Simulation summary

r2SCAN meta-GGA run on a-InGaZnO₄ (cooling rate 270 K/ps), Ga atom (bonded to 4 O; 3.17 Å from the defect) at interstitial H (charge -1; as a hydroxyl; nearest metals Ga at 2.4 Å, In at 2.5 Å, Zn at 2.6 Å, In at 2.7 Å and Zn at 2.7 Å) (remark: not checked against measurements; a learned potential made the glass; it may ionize in a larger cell; metals trap two of the electrons, and in HSE06 such forms are almost never as stable as charge +1; includes a lasting rearrangement of the glass; without the cell's charged background, about 0.2 eV higher per unit of positive charge; with the core hole its sign may differ) finished: initial-state Ga 1s core-level shift (CLS) from the mean Ga binding energy in the defect-free film = 0.27 eV, Ga 1s binding energy shift in the initial-state approximation, relative to the same atom without the defect = 0.18 eV